First-principles data

| Crystal | Symmetry | System | experimental value | Theory | Ionisation energy [eV] |
|---|---|---|---|---|---|
| Te | P3121 | (0001) surface, 6.0 Å film | Te (P3121): ionisation energy = 4.9 eV (photoemission threshold) | PW91+SOC | 5.6 |
| alpha-quartz silicon dioxide | P3221 | (0001) surface plane, film 9.1 angstroms in thickness | SiO2 (amorphous): ionisation energy = 9.4 eV | rSCAN | 8.8 |
| beta-gallia | C2/m | (100) surface plane, film 11.9 angstroms in thickness | - | PBE | 7.0 |
| CdHfAs2O8 | I-4m2 | (100) surface plane, film 10.3 angstroms in thickness | - | PBE | 7.4 |
| Ga2AlAs3 | P3m1 | (11-20) surface, 8.1 Å film | - | LDA | 5.2 |
| MgNSe3 | - | sheet | - | LDA | 5.7 |
| GaAl3S6 | Cm | (010) surface plane, film 5.4 angstroms in thickness | - | r2SCAN | 6.2 |
| Sn2GeSe6 | P-31m | sheet, 3 monolayers | - | HSE06@PBE | 6.2 |